Computed values

| Compound | Space group | Case | Theory | Remark | Result |
|---|---|---|---|---|---|
| Mg3Ca | No. 225 | keeping the Mg3La lattice | r²SCAN | - | mean distance to the nearest neighbour 3.248 Å; mean distance from the Ca site to its 8 nearest neighbours 3.248 Å |
| GeBiTe3 | No. 148 | keeping the SiBiTe3 lattice | r2SCAN+D3(BJ) | - | mean distance to the nearest neighbour 2.665 Å; mean distance from the Ge site to its 4 nearest neighbours 2.542 Å |
| AgGaSe2 | No. 166 | keeping the AgInSe2 lattice | r²SCAN | - | mean distance to the nearest neighbour 2.772 Å; mean distance from the Ga site to its 6 nearest neighbours 2.713 Å |
| ordered Mg0.5Zn0.5O | No. 141 | biaxially strained by -2.25% in the (001) plane, cell otherwise fixed | r²SCAN | - | mean distance to the nearest neighbour 2.067 Å; shortest distance from O to its first shell of neighbours 2.067 Å; longest distance from O to its first shell of neighbours 2.179 Å |
| LaBiO2Te | No. 107 | keeping the LaYO2Te lattice | PBEsol | - | mean distance to the nearest neighbour 2.542 Å; mean distance from the Bi site to its 4 nearest neighbours 2.312 Å |
| La2CuSi | No. 25 | keeping the La2CuAl lattice | PBEsol | - | mean distance to the nearest neighbour 2.978 Å; mean distance from the Si site to its 12 nearest neighbours 3.212 Å |
| Lu2Mg | No. 194 | keeping the Lu2In lattice | r²SCAN | - | mean distance to the nearest neighbour 3.108 Å; mean distance from the Mg site to its 11 nearest neighbours 3.296 Å |
| Ti2SnSe6 | P-3m1 | on the lattice of Hf2SnSe6 | r2SCAN+D3(BJ) | - | mean distance to the nearest neighbour 2.638 Å; mean distance from the Ti site to its 6 nearest neighbours 2.606 Å |
| Pb3CdSe4 | No. 12 | biaxially strained by -2.25% in the (010) plane, cell otherwise fixed | r²SCAN | - | mean distance to the nearest neighbour 2.889 Å; shortest distance from Pb to its first shell of neighbours 2.950 Å; longest distance from Pb to its first shell of neighbours 3.105 Å |
| W4NiGaC2 | P-6m2 | on the lattice of V4NiGaC2 | r²SCAN | - | mean distance to the nearest neighbour 2.178 Å; mean distance from the W site to its 3 nearest neighbours 2.056 Å |
| Ti2Si | No. 71 | keeping the Ti2Ga lattice | r²SCAN | - | mean distance to the nearest neighbour 2.749 Å; mean distance from the Si site to its 12 nearest neighbours 2.837 Å |
| Na2Ga2OSe3 | No. 5 | [010] axis strained by +1%, remaining dimensions unchanged | r²SCAN | - | mean distance to the nearest neighbour 2.204 Å; shortest distance from Se to its first shell of neighbours 2.399 Å; longest distance from Se to its first shell of neighbours 2.428 Å |
| NaSnBr3 | No. 36 | biaxially strained by +1.5% in the (010) plane, cell otherwise fixed | r2SCAN+rVV10 | - | mean distance to the nearest neighbour 2.868 Å; shortest distance from Sn to its first shell of neighbours 2.716 Å; longest distance from Sn to its first shell of neighbours 3.298 Å |
| ordered HgAl1.5Ga0.5Se2 | No. 8 | - | PBEsol | doubtful: the cells may differ in a second way, such as a distortion that only some of them made, so their differences needn't come from the stated change | mean distance to the nearest neighbour 2.611 Å |
| CaPdCu4 | No. 216 | keeping the CaPdAg4 lattice | r²SCAN | - | mean distance to the nearest neighbour 2.857 Å; mean distance from the Cu site to its 6 nearest neighbours 2.731 Å |
| Sr2MgSb2 | No. 36 | [001] axis strained by -2.4%, remaining dimensions unchanged | HSE06 | - | mean distance to the nearest neighbour 3.038 Å; shortest distance from Sb to its first shell of neighbours 2.831 Å; longest distance from Sb to its first shell of neighbours 3.446 Å |
| Ti2MoS5Se | No. 8 | keeping the W2MoS5Se lattice | r2SCAN+D3(BJ) | - | mean distance to the nearest neighbour 2.399 Å; mean distance from the Ti site to its 6 nearest neighbours 2.410 Å |
| LaSnN | No. 129 | keeping the LaSnO lattice | r²SCAN | - | mean distance to the nearest neighbour 2.602 Å; mean distance from the N site to its 4 nearest neighbours 2.345 Å |
| beta-MoGe2 | I4/mmm | +1.6% uniaxial strain along [001], other dimensions held | r²SCAN | - | mean distance to the nearest neighbour 2.686 Å; shortest distance from Ge to its first shell of neighbours 2.678 Å; longest distance from Ge to its first shell of neighbours 2.822 Å |
| CdBi2HfO6 | R3 | on the lattice of MgBi2HfO6 | r²SCAN | - | mean distance to the nearest neighbour 2.121 Å; mean distance from the Cd site to its 6 nearest neighbours 2.259 Å |
| RbCd4P2As | R-3m | +1.5% biaxial strain in the (0001) plane, other dimensions held | r²SCAN | - | mean distance to the nearest neighbour 2.743 Å; shortest distance from P to its first shell of neighbours 2.579 Å; longest distance from P to its first shell of neighbours 2.619 Å |
| MgCdZnO3 | No. 164 | [0001] axis strained by -3%, remaining dimensions unchanged | r²SCAN | - | mean distance to the nearest neighbour 2.146 Å; shortest distance from Mg to its first shell of neighbours 2.107 Å; longest distance from Mg to its first shell of neighbours 2.116 Å |
| LaFe2Ge2 | No. 139 | [100] axis strained by +1.6%, remaining dimensions unchanged | r²SCAN | - | mean distance to the nearest neighbour 2.510 Å; shortest distance from Fe to its first shell of neighbours 2.326 Å; longest distance from Fe to its first shell of neighbours 2.340 Å |
| MgSiN2 | I-42d | on the lattice of CdSiN2 | r²SCAN | - | mean distance to the nearest neighbour 1.897 Å; mean distance from the Mg site to its 4 nearest neighbours 2.204 Å |